First-principles data

Formula, Space group, Theory, States at the Fermi level [per eV per atom]
tetragonal SrNiPN, "P4/nmm, no. 129", DFT (r2SCAN), 0.39
rhombohedral Zr3Ni8Al, "R3m, no. 160", DFT (r2SCAN), 0.70